DFT results

spinel Sc2MgTe4 (for T = 600 K) was studied in r²SCAN+rVV10, where its frequency ω at which the normalized cumulative κL of 100 nm grains reaches 50% equals 36 cm^-1 and its frequency ω at which the normalized cumulative κL of 100 nm grains reaches 90% equals 94 cm^-1.
Within r²SCAN+rVV10, ThP2S6 [No. 84] (for T = 600 K) is found to have a frequency ω at which the normalized cumulative κL of 100 nm grains reaches 50% of 32 cm^-1 and a frequency ω at which the normalized cumulative κL of 100 nm grains reaches 90% of 146 cm^-1.
Within r2SCAN meta-GGA, barium magnesium vanadium oxide (BaMg2V2O8) [No. 142] (for T = 300 K) is found to have a frequency ω at which the normalized cumulative κL of 100 nm grains reaches 50% of 71 cm^-1 and a frequency ω at which the normalized cumulative κL of 100 nm grains reaches 90% of 292 cm^-1.
Within r2SCAN meta-GGA, Sm4O4Se3 [Amm2] (at 600 K) is found to have a frequency ω at which the normalized cumulative κL of 100 nm grains reaches 50% of 67 cm^-1 and a frequency ω at which the normalized cumulative κL of 100 nm grains reaches 90% of 372 cm^-1.